First-principles data

Q: What does r2SCAN give for V$_4$NiP (space group P4/mcc, No. 124)?
A: The density is 6.49 g/cm3, the formation energy with respect to competing phases is 154 meV/atom, the cohesive energy is 4.86 eV atom⁻¹ and the Fermi-level density of states is 0.73 per eV per atom.

Q: What does PBE give for RbVN2 (space group I-42d)?
A: The density is 3.88 g/cm3, the formation energy with respect to competing phases is -129 meV/atom and the cohesive energy is 4.93 eV atom⁻¹.